{"compound": "Au (gold)", "space_group": "Fm-3m, #225", "system": "substitutional W (WAu)", "method": "PBEsol on r2SCAN geometries", "local magnetic moment on W [μ_B]": 0}
{"compound": "Ru (ruthenium metal)", "space_group": "P6_3/mmc, #194", "system": "tungsten as a solute on the (0001) face, unreconstructed, with the A step (close-packed, with a square microfacet), on the vicinal (01-19) surface with terraces 10.5 Å wide on average, between A and B steps in turn, one W per 8.1 Å of step, with W attached to the step as an adatom", "method": "RPBE on rescaled PBEsol geometries", "local magnetic moment on W [μ_B]": 0.0}